Simulation summary

1. tetragonal W10Ge10Si9 (P-4): r²SCAN computed E_gap 0.0 eV
2. orthorhombic HfZnGa5P7 (C222), (101) slab: r²SCAN ionization energy 5.4 eV
3. orthorhombic tantalum oxide phosphate (TaO(PO4)) (Pnma), oxygen vacancy: the study of a defect (r²SCAN, against HSE06's band edges, with one trapped carrier's self-interaction removed) ΔHf of the defect at EF = E_VBM + Eg/2 in its most favorable growth limit 0.05 eV
4. orthorhombic CaPb2O2Br2 (Pnma): r²SCAN+rVV10 formation energy per atom -1.7 eV atom⁻¹
5. trigonal NaLi12Cu5Sn6 (P3m1): r²SCAN mass density 4.87 g/cm3, energy above the lowest-energy combination of other phases 35 meV/atom, cohesive energy per atom 2.76 eV atom⁻¹, total density of states (TDOS) at EF 0.28 per eV per atom
6. orthorhombic Ta3O7I (Cmcm): r²SCAN volume per atom 16 Å^3/atom
7. orthorhombic BeScAlO4 (Pnma): r²SCAN mass density 3.66 g/cm3, energy above the lowest-energy combination of other phases 1 meV/atom, cohesive energy per atom 6.67 eV atom⁻¹
8. rhombohedral Ca3IrO6 (R-3), (21-31) slab: r²SCAN (remark: may be polar) surface energy σ 1.2 J/m²
9. B1 lead sulphide: HSE06 with spin-orbit coupling where it matters, at 300 K m*_DOS,h (HSE06) 0.24 m₀
10. Co4AlSi3 (Im-3m): r²SCAN highest magnetic moment on any atom 0.89 μB, net magnetization 0.43 T, absolute spin polarisation at the Fermi level 63 %, lowest energy among non-FM spin configurations, referenced to FM 99 meV per magnetic atom
11. tetragonal CuMg4Zn12Be2AlTe20 (I-4): r²SCAN mass density 5.10 g/cm3, energy above the lowest-energy combination of other phases 24 meV/atom, cohesive energy per atom 2.74 eV atom⁻¹
12. trigonal Lu2YC (P3m1): r²SCAN+D4 mass density 7.94 g/cm3, energy above the lowest-energy combination of other phases 20 meV/atom, total density of states (TDOS) at EF 0.39 per eV per atom
13. Sn3Ge5O12 (R-3), N on O's site: the study of a defect (r²SCAN+rVV10, against HSE06's band edges, with one trapped carrier's self-interaction removed) ΔHf of the defect at EF = E_VBM + Eg/2 in its most favorable growth limit 1.27 eV
14. NiCuBi2 (P-3m1): r²SCAN shear modulus 35 GPa, modulus of elasticity 93 GPa
15. rhombohedral Co3IrGe3Sb6Se3 (R3): r²SCAN+rVV10 volume per atom 21 Å^3/atom
16. InAl2Sb3 (Imm2): r²SCAN+rVV10 shear modulus 29 GPa, modulus of elasticity 73 GPa